First-principles data

Formula	Symmetry	Functional	Theoretical band gap Eg [eV]
Rb₂LiAlCl₆	Fm-3m	evGW0@r2SCAN	7.35
OsRuFe2P8	C2/m	PBEsol+U	0.58